First-principles data

When antiperovskite Fe3NiN is calculated with r²SCAN + SOC, the Fe orbital magnetic moment (spin quantization axis along a) is 0.053 μB, the Ni orbital magnetic moment (spin quantization axis along a) is 0.074 μB and the N orbital magnetic moment (spin quantization axis along a) is 0.002 μB.
When Zn2CoPoO6 (space group C2/c, #15) is calculated with r²SCAN+U, the Curie–Weiss θ is 2.6 K.